Computed values

We ran DD-PBE0 on HSE06 geometries on a nitrogen–copper defect pair (N_O–Cu_i) in m-hafnia (charge -1, spin 1/2, on the O site with 4 Hf at a mean 2.20 Å, about C1 symmetry, nucleus: O with 4 Hf at 2.06 to 2.34 Å and 1 Cu at 2.24 Å, 2.24 Å from the atom with the most spin) (remark: this charge is never the stable one) and found that its isotropic ¹⁷O hyperfine constant A_iso is -42.9 MHz, its ¹⁷O anisotropic hfi parameter (A∥ − a)/2 is -9.48 MHz, its electric quadrupole interaction constant eQV_zz/h of O-17 is 1.20 MHz and its atomic spin population (Voronoi partitioning) is 0.069 electrons.

When a recoiling Ga atom in gallium antimonide (F-43m) (struck atom bonded to 4 Sb, 15.7 eV transferred, single event, 144 atoms per cell, 0 K, initial momentum along [-1 -0.72 0.65], 11° off the direction to a bonded atom, Sb lying 2.6 Å downrange at a lateral offset of 0.5 Å) is calculated with HSE06 on r2SCAN geometries (remark: not checked against measurements), the stored energy of the relaxed damage is 6.36 eV.

When a C atom (in a molecule with no bond to the surface; bonded to 2 H, C and Ru; one of 2 alike) of intact adsorbed (2,4-dimethylpentadienyl)(ethylcyclopentadienyl)ruthenium on (0001)-oriented α-Al2O3 with its surface hydroxylated to 15.3 bridging OH per nm² (at a coverage of 0.73/nm²) is calculated with HSE06 ΔSCF on r2SCAN+rVV10 geometries (remark: not checked against measurements), the core-level C 1s binding-energy shift (relative to C bonded to 2 H, C and Ru in gaseous Ru(EtCp)(dmpd)) is -1.04 eV.

We ran r2SCAN ΔSCF on r2SCAN+rVV10 geometries on a surface Zn atom (bonded to 3 O, and to F of the adsorbate; 1.4 Å below the adsorbate-free surface's top heavy atom) beside reacted ClF3 (split into ClF2 (on O and Zn) and F (on Zn)) on hydroxylated w-ZnO(0001) with a bridging OH coverage of 5.6 nm⁻² (at a coverage of 0.92/nm²) (remark: its lab check passed, but had no case like this; the slab has an unscreened polarization field; the slab's own field lowers the top's lines by roughly 0.2 eV against the substrate's; its calibration, in a metal, may not carry over; other products may be lower) and found that its BE(Zn 2p3/2) relative to E_vac of the surface prior to adsorption (single-line experimental calibration) is 1024.45 eV.

When an O atom (bonded to 1 In, 2 Ga and 1 Zn; 3.23 Å from the defect) at an O vacancy holding one H (charge -1; as H on metal; the missing O was bonded to 2 Ga and 2 Zn; nearest metals Ga at 1.6 Å, Zn at 1.7 Å, Zn at 2.0 Å, Ga at 2.5 Å and Zn at 3.4 Å) in amorphous InGaZnO4 (cooled at 3 K/ps) is calculated with r²SCAN (remark: not checked against measurements; a learned potential made the glass; it may ionize in a larger cell; metals trap two of the electrons, and in HSE06 such forms are almost never as stable as charge +1; without the cell's charged background, about 0.2 eV higher per unit of positive charge; with the core hole its sign may differ), the initial-state O 1s binding energy relative to the average for oxygen in the defect-free film is 0.19 eV and the initial-state O 1s core-level shift (CLS) from the same atom's binding energy in the pristine structure is 0.07 eV.

When F atom transfer from adsorbed SiFI to the Si-terminated Mo5Si3(110) surface, leaving SiI* is calculated with r2SCAN+rVV10//rev-vdW-DF2 (remark: not checked against measurements), the energy of reaction with all species adsorbed separately is 0.30 eV.

We ran r2SCAN-D4/SMD//B3LYP-D4 on the aqueous cleavage of the Si-Si bond of SiH-Si at a corner of a ten-atom cage cut from silicon and capped with H, as on a (111) face (a cluster model of silicon) by F⁻ with NH4⁺ (direct mechanism with no adduct intermediate, 3 additional explicit waters, preformed etchant complex at 1 mol/L) (remark: this method missed its lab check; the change with temperature is unreliable; rough, as its top isn't a saddle; B3LYP-D4 and ωB97M-V disagree, so the saddle may be misplaced) and found that its decadic logarithm of the Eyring–Polanyi rate per bond in s⁻¹ at 80 °C with the pre-formed etchant complex at 1 mol dm⁻³ is -6.4.

When WCl5/Si(111):Cl, with each top-layer Si bonded to a single Cl (non-dissociative adsorption, θ = 0.87 nm⁻²) is calculated with RPBE-D3//r2SCAN+rVV10 (remark: not checked against measurements), the E_ads (negative for stable adsorption) is -0.35 eV.